Computed values

At the r2SCAN+rVV10 level, monoclinic C12H8CoN10 (C2/m) shows a splitting between the top valence band and the next same-spin band of 0.47 eV and an absolute VBM↑–VBM↓ separation of 0.31 eV.